Relaxed structures from a DFT study of these cases:
- an O vacancy with added H near the interface of amorphous HfO2 on amorphous SiO2 (model 2)
- an O vacancy near the interface of amorphous HfO2 on amorphous SiO2 (model 2)

They can include metastable forms and reference structures, such as a clean host or a free molecule. Learned potentials proposed many of the starting structures, and made any amorphous part.

A periodic cell (HHf40O150Si35, net moment 1 μB), relaxed in HSE06:
226
Lattice="11 0 0 0 11 0 0 0 24.807" pbc="T T T"
O 3.108 1.598 0.032
Hf 7.735 1.724 0.434
O 2.395 9.834 0.353
O 7.266 8.042 0.455
O 4.932 9.374 0.472
O 0.751 7.449 0.649
Hf 1.404 0.69 0.735
O 8.832 3.26 1.038
Hf 6.645 4.499 1.005
O 5.369 6.14 1.098
O 4.534 3.836 1.192
Hf 10.628 4.103 1.419
Hf 8.637 9.218 1.362
Hf 3.367 5.468 1.464
Hf 4.53 1.898 1.61
O 3.36 7.548 1.687
O 0.29 2.123 1.775
Hf 5.381 7.971 1.812
O 8.162 0.168 1.853
O 6.492 2.496 1.904
Hf 1.618 8.598 1.943
O 1.666 4.417 2.081
O 0.711 10.534 2.241
O 9.965 8.341 2.46
O 7.401 5.258 2.604
O 2.768 1.23 2.686
O 6.904 9.06 2.813
O 5.21 0.452 2.878
O 10.502 5.313 3.017
O 2.966 9.296 3.544
Hf 7.054 0.127 3.61
Hf 0.69 1.233 3.646
O 3.423 5.502 3.59
O 1.352 7.323 3.659
O 5.327 7.272 3.939
Hf 1.5 4.96 4.035
Hf 10.283 7.133 3.986
Hf 3.73 0.021 4.254
Hf 7.438 5.197 4.502
O 8.371 7.058 4.56
O 1.261 2.947 4.667
O 8.199 9.916 4.843
O 1.582 10.956 4.841
O 7.259 1.688 4.869
O 8.796 3.944 4.944
Hf 6.761 8.333 4.885
O 5.573 10.152 4.95
O 10.087 1.007 4.961
O 5.641 4.278 4.956
O 3.925 1.842 5.223
O 10.87 8.739 5.205
Hf 1.927 8.823 5.195
Hf 4.388 5.939 5.349
O 0.153 5.775 5.484
O 2.665 4.779 5.801
Hf 5.717 2.489 5.977
O 6.54 6.376 6.048
Hf 8.948 2.352 6.061
O 3.131 7.446 6.15
O 3.316 10.057 6.181
Hf 9.698 10.174 6.172
H 1.467 0.586 6.331
Hf 2.565 2.863 6.412
O 6.324 8.6 6.873
O 5.777 0.828 7.099
O 1.477 1.187 7.119
Hf 5.018 9.992 7.236
O 8.76 0.629 7.338
O 4.354 3.213 7.343
O 8.903 8.648 7.261
O 7.286 2.936 7.362
O 9.918 3.558 7.385
Hf 0.189 5.206 7.36
O 0.301 9.797 7.571
O 4.418 5.784 7.767
Hf 7.536 7.168 7.804
O 9.456 6.162 7.925
O 1.652 3.826 8.025
O 1.052 6.956 8.041
Hf 3.073 7.118 8.257
Hf 10.4 8.152 8.629
Hf 7.184 1.116 8.674
O 3.87 8.857 8.725
O 7.055 5.266 8.794
Hf 5.204 4.241 8.909
Hf 1.142 0.067 8.954
Hf 8.809 4.204 9.039
O 6.077 10.411 8.954
O 2.74 1.246 9.443
O 6.848 7.91 9.491
O 5.718 2.314 9.602
O 10.788 4.575 9.611
O 0.164 1.663 9.714
O 8.583 2.365 9.75
Hf 1.547 3.166 9.928
O 10.334 10.14 10.055
O 3.571 3.667 10.16
O 1.68 9.511 10.173
O 2.978 6.862 10.327
O 7.897 0.061 10.428
O 10.655 7.436 10.516
O 5.233 5.438 10.571
Hf 6.453 9.572 10.708
Hf 4.254 1.578 10.85
O 8.661 5.447 10.837
Hf 9.646 0.946 10.902
Hf 3.45 8.791 10.944
Hf 6.878 6.488 11.045
O 4.48 10.532 10.979
O 1.518 4.643 11.35
Hf 10.623 5.491 11.463
O 5.237 8.08 11.452
Hf 3.479 5.233 11.68
Hf 0.204 9.031 11.691
O 7.872 8.202 11.756
O 2.469 2.053 11.886
O 9.945 3.432 11.983
O 0.328 0.512 12.191
O 5.761 1.408 12.217
O 8.5 1.446 12.711
O 2.106 9.068 12.669
O 0.253 7.151 12.83
O 4.693 4.148 12.881
O 6.519 6.053 12.944
O 9.691 9.606 12.881
O 7.078 10.226 12.873
Si 1.502 1.33 12.97
O 7.375 3.657 12.984
Si 6.96 0.859 13.063
Si 8.841 3.054 13.082
Si 8.223 9.017 13.093
O 2.704 6.202 13.281
Si 6.117 4.599 13.478
O 0.338 4.983 13.795
O 2.389 0.32 13.88
Si 1.243 6.373 13.886
O 0.946 2.413 14.023
Si 2.288 9.748 14.164
O 9.525 3.247 14.542
O 7.985 8.235 14.46
O 6.839 1.166 14.622
Si 0.11 3.612 14.659
O 3.647 9.149 14.748
O 6.149 4.501 15.088
O 1.05 9.451 15.176
O 1.253 6.923 15.409
O 8.355 5.883 15.699
Si 8.475 7.511 15.823
O 5.903 9.982 15.765
Si 6.059 0.571 15.887
O 4.572 1.198 16.02
Si 4.586 9.085 16.045
O 0.606 3.962 16.141
O 9.971 8.009 16.063
Si 0.557 8.21 16.125
Si 7.194 4.864 16.253
O 5.064 7.576 16.295
O 7.736 3.509 16.937
O 2.642 2.586 16.999
O 7.542 7.936 17.074
O 6.918 0.995 17.178
O 3.804 9.617 17.345
Si 4.066 1.954 17.367
O 6.387 5.619 17.427
Si 6.139 7.194 17.45
Si 1.339 3.404 17.464
O 0.926 8.412 17.68
Si 6.844 2.487 17.818
O 5.276 2.947 17.801
O 0.206 2.55 18.257
O 1.889 4.532 18.494
O 3.876 0.919 18.591
Si 3.621 10.346 18.778
O 5.56 7.61 18.856
Si 0.859 9.134 19.146
O 7.423 2.358 19.288
O 2.132 10.092 19.278
O 10.594 10.123 19.322
O 9.596 4.281 19.528
Si 10.601 3.003 19.697
O 4.63 9.783 19.894
Si 2.069 4.391 20.112
O 8.181 10.899 20.147
Si 5.253 8.343 20.241
Si 8.167 1.482 20.408
O 9.752 1.852 20.41
O 0.847 8.088 20.37
O 3.514 3.813 20.537
O 7.857 6.211 20.492
O 9.087 8.465 20.462
Si 9.494 10.012 20.504
O 0.885 3.39 20.611
Si 9.062 5.163 20.787
O 1.886 5.818 20.784
O 4.296 7.388 21.106
O 6.607 8.544 21.062
O 10.309 6.056 21.213
Si 7.942 7.666 21.227
Si 0.722 6.791 21.319
O 5.984 4.03 21.613
O 7.417 1.856 21.774
Si 4.404 3.916 21.888
O 8.571 4.183 21.972
O 10.031 10.365 21.982
Si 7.243 3.353 22.378
O 4.011 5.301 22.644
O 4.197 2.472 22.654
Si 4.364 6.899 22.651
O 8.281 7.546 22.802
O 0.905 7.058 22.884
O 3.924 10.724 23.189
O 5.838 7.01 23.261
O 3.511 8.052 23.442
Si 9.952 10.799 23.54
Si 4.241 1.237 23.685
O 8.752 0.821 23.841
O 0.339 0.528 23.947
O 6.957 3.203 23.958
Si 7.285 7.023 23.97
Si 3.714 9.451 24.24
Si 0.976 6.316 24.332
O 7.697 5.607 24.527
O 10.903 5.117 24.59
O 2.425 5.667 24.573
O 9.683 9.57 24.566
O 5.519 1.186 24.706

A periodic cell (Hf40O150Si35), relaxed in r2SCAN:
225
Lattice="11 0 0 0 11 0 0 0 24.807" pbc="T T T"
Hf 7.744 1.783 0.391
O 7.265 8.098 0.447
O 2.419 9.878 0.353
O 4.966 9.432 0.482
O 0.75 7.512 0.625
Hf 1.431 0.747 0.737
O 8.819 3.332 1.053
Hf 6.705 4.543 1.08
O 4.583 3.902 1.193
O 5.427 6.202 1.154
Hf 8.641 9.279 1.338
Hf 10.636 4.158 1.422
Hf 3.416 5.539 1.467
Hf 4.537 1.954 1.564
O 3.383 7.624 1.678
O 8.195 0.233 1.798
O 0.311 2.183 1.758
Hf 5.422 8.046 1.84
O 6.519 2.515 1.919
Hf 1.63 8.644 1.938
O 1.684 4.495 2.073
O 0.732 10.583 2.258
O 9.97 8.421 2.457
O 2.79 1.297 2.646
O 7.408 5.305 2.714
O 5.218 0.475 2.757
O 6.975 9.129 2.81
O 10.481 5.41 2.991
Hf 7.056 0.241 3.545
O 3.445 5.633 3.56
O 2.957 9.349 3.558
Hf 0.728 1.264 3.653
O 1.33 7.406 3.662
Hf 1.531 5.058 4.005
Hf 10.258 7.221 3.979
O 5.333 7.391 3.959
Hf 3.783 0.061 4.208
O 1.214 3.023 4.612
Hf 7.434 5.343 4.607
O 8.375 7.209 4.715
O 5.624 10.279 4.784
O 1.705 0.128 4.899
O 7.307 1.776 4.865
O 8.199 10.028 4.885
O 10.13 1.06 5.004
O 8.813 4.106 5.049
Hf 6.679 8.527 4.956
O 5.692 4.354 5.093
O 4.003 1.884 5.16
Hf 1.939 8.905 5.228
O 10.876 8.85 5.254
O 0.173 5.874 5.438
Hf 4.382 6.01 5.37
O 2.776 4.714 5.671
Hf 5.767 2.481 6.035
Hf 9.003 2.446 6.071
O 6.427 6.584 6.104
O 2.997 7.407 6.157
O 3.429 10.039 6.178
Hf 9.684 10.288 6.161
Hf 2.587 2.843 6.261
O 6.261 8.884 6.993
O 5.852 0.796 7.159
O 8.78 0.728 7.342
O 4.311 3.157 7.325
Hf 10.96 5.483 7.313
O 7.357 3.045 7.407
O 10.034 3.611 7.397
O 8.991 8.773 7.529
Hf 4.76 10.109 7.638
O 0.389 10.162 7.589
O 4.402 5.759 7.676
O 1.645 2.032 7.834
Hf 7.402 7.292 7.792
O 9.139 6.161 7.881
O 0.826 7.3 7.939
O 1.764 4.821 8.033
Hf 2.867 6.846 8.238
Hf 7.245 1.129 8.745
O 6.878 5.383 8.848
O 3.838 8.563 8.808
Hf 10.548 8.597 8.789
Hf 5.086 4.204 8.896
Hf 1.352 0.219 8.985
O 3.357 0.342 8.97
Hf 8.647 4.268 8.964
O 5.835 10.703 9.351
Hf 1.369 3.456 9.483
O 10.64 4.712 9.537
O 6.967 8.03 9.543
O 5.799 2.392 9.568
O 8.662 2.385 9.727
O 0.345 1.721 9.93
O 3.385 3.489 9.984
O 1.602 9.38 10.11
O 10.373 10.226 10.1
O 2.816 6.626 10.324
O 7.992 0.002 10.399
O 10.484 7.529 10.501
Hf 4.381 1.178 10.589
O 5.074 5.296 10.612
O 8.558 5.378 10.804
Hf 9.688 1.006 10.923
Hf 3.374 8.551 10.899
Hf 6.408 9.541 10.903
Hf 6.734 6.412 10.996
O 1.361 4.463 11.293
O 4.417 10.233 11.301
O 5.217 7.884 11.363
Hf 10.513 5.439 11.452
O 2.674 1.509 11.646
Hf 3.353 4.95 11.671
Hf 0.183 9.037 11.784
O 7.801 8.061 11.854
O 5.896 1.205 11.982
O 9.844 3.406 11.991
O 0.347 0.347 12.249
O 8.534 1.338 12.743
O 2.083 8.96 12.689
Si 1.644 1.153 12.847
O 0.236 7.083 12.77
O 4.64 3.963 12.894
O 6.493 5.872 12.88
O 7.096 10.124 12.927
Si 6.98 0.773 13.03
O 9.668 9.462 13.002
Si 8.843 2.948 13.156
O 7.351 3.491 13.188
O 2.657 6.037 13.227
Si 8.2 8.87 13.171
Si 6.049 4.468 13.502
O 1.183 2.466 13.694
O 0.254 4.931 13.748
Si 1.207 6.29 13.841
O 2.408 0.221 13.942
Si 2.304 9.642 14.181
O 9.688 2.998 14.541
Si 0.247 3.481 14.515
O 7.896 8.131 14.545
O 6.709 1.12 14.559
O 3.637 8.987 14.777
O 6.017 4.513 15.122
O 1.044 9.37 15.182
O 1.255 6.841 15.365
O 8.319 5.775 15.698
O 5.902 9.879 15.731
Si 6.015 0.473 15.854
Si 8.462 7.396 15.868
O 4.522 1.071 16.027
O 0.785 3.827 15.986
O 9.971 7.886 16.033
Si 0.553 8.117 16.109
Si 4.605 8.962 16.059
Si 7.132 4.786 16.251
O 5.115 7.467 16.336
O 7.707 3.398 16.836
O 6.905 0.9 17.129
O 2.611 2.408 17.087
O 7.584 7.822 17.162
Si 4.069 1.84 17.386
Si 1.352 3.343 17.412
O 3.841 9.509 17.367
O 6.408 5.513 17.501
Si 6.166 7.095 17.521
O 5.267 2.874 17.747
O 0.9 8.33 17.672
Si 6.833 2.399 17.761
O 0.123 2.601 18.177
O 1.911 4.506 18.407
O 3.986 0.819 18.631
Si 3.623 10.264 18.783
O 5.575 7.544 18.911
Si 0.832 9.122 19.106
O 7.408 2.321 19.238
O 2.089 10.11 19.185
O 10.557 10.107 19.276
O 9.555 4.316 19.5
Si 10.565 3.036 19.642
Si 2.073 4.397 20.035
O 4.542 9.677 19.958
O 8.167 10.905 20.166
Si 5.237 8.272 20.293
Si 8.152 1.495 20.396
O 9.735 1.88 20.378
O 0.849 8.12 20.368
O 0.875 3.406 20.531
O 3.515 3.827 20.489
O 7.846 6.24 20.495
O 9.082 8.482 20.501
Si 9.495 10.028 20.499
O 1.882 5.833 20.695
Si 9.055 5.192 20.777
O 6.582 8.543 21.116
O 10.317 6.068 21.203
O 4.306 7.29 21.15
Si 0.737 6.799 21.289
Si 7.933 7.681 21.258
O 5.981 4.074 21.577
O 7.399 1.896 21.756
Si 4.399 3.913 21.85
O 8.573 4.217 21.972
O 10.071 10.421 21.956
Si 7.231 3.398 22.363
O 4.221 2.447 22.579
O 3.972 5.249 22.672
Si 4.369 6.841 22.707
O 8.291 7.54 22.828
O 0.954 7.063 22.853
O 3.953 10.723 23.175
O 5.862 6.895 23.3
O 3.565 8.051 23.474
Si 9.988 10.863 23.515
Si 4.268 1.245 23.646
O 8.812 0.925 23.807
O 0.386 0.567 23.935
O 6.954 3.28 23.948
Si 7.309 7.021 24.009
Si 0.999 6.363 24.325
Si 3.744 9.471 24.251
O 9.682 9.633 24.531
O 10.937 5.151 24.583
O 2.459 5.742 24.587
O 7.793 5.654 24.639
O 5.553 1.231 24.666
O 3.13 1.637 24.792
